Computed values

With r2SCAN+rVV10, we obtain for monoclinic P21/c Hf0.5Zr0.5O2 (001) sandwiched between N-terminated TiN(111) electrodes under short-circuit conditions (8 cation planes thick, ordered alloy, clamped to the polar phase's lattice, twofold axis a along the polar phase's long axis, rock-salt TiN strained to fit the film, abrupt single-domain model, planes counted from an interface, mean of both sides) (remark: not checked against measurements; an electrode reconstructed) a density of states at the Fermi level in cation plane 1 of 0.00495 per eV per cation, a density of states at the Fermi level in cation plane 2 of 4.75e-05 per eV per cation, a density of states at the Fermi level in cation plane 3 of 2.8e-06 per eV per cation and a density of states at the Fermi level in cation plane 4 of 2e-07 per eV per cation.

With r2SCAN+rVV10, we obtain for an MFM capacitor at V = 0 (film: Pca21 HfO2 (001), both electrodes: Mo (110)) (8 cation planes thick, bcc Mo strained to fit the film, abrupt single-domain model, polarization counted from cubic fluorite, with 1/2 H added for each outermost cation at its top interface, polarized away from the top interface, planes counted from the interface that the polarization points away from) (remark: not checked against measurements) a density of states at the Fermi level in cation plane 1 of 0.069 per eV per cation, a density of states at the Fermi level in cation plane 2 of 0.0039 per eV per cation, a density of states at the Fermi level in cation plane 3 of 0.00028 per eV per cation, a density of states at the Fermi level in cation plane 4 of 2.1e-05 per eV per cation, a density of states at the Fermi level in cation plane 5 of 4.5e-05 per eV per cation and a density of states at the Fermi level in cation plane 6 of 0.00059 per eV per cation.